{"formula": "juangodoyite Na2Cu(CO3)2", "sg": "P21/c", "xc": "a test of r2SCAN+rVV10's magnetic order (no splitting calculated)", "remark": "not an altermagnet", "mean AM spin splitting at the HSE06 level [eV]": 0.000}
{"formula": "K2LiMnH6", "sg": "P-3m1", "xc": "a test of r2SCAN's magnetic order (no splitting calculated)", "remark": "not an altermagnet", "mean AM spin splitting at the HSE06 level [eV]": 0.000}
{"formula": "V4O7", "sg": "P-1", "xc": "a test of r2SCAN+U's magnetic order (no splitting calculated)", "remark": "not an altermagnet", "mean AM spin splitting at the HSE06 level [eV]": 0.000}
{"formula": "monoclinic CrTi2F9", "sg": "C2", "xc": "a test of r2SCAN+U's magnetic order (no splitting calculated)", "remark": "not an altermagnet", "mean AM spin splitting at the HSE06 level [eV]": 0.000}
{"formula": "double perovskite LiLa2RuO6", "xc": "HSE06", "mean AM spin splitting at the HSE06 level [eV]": 0.0282}
{"formula": "pyrochlore Lu2V2O7", "xc": "a test of r2SCAN+U's magnetic order (no splitting calculated)", "remark": "not an altermagnet", "mean AM spin splitting at the HSE06 level [eV]": 0.000}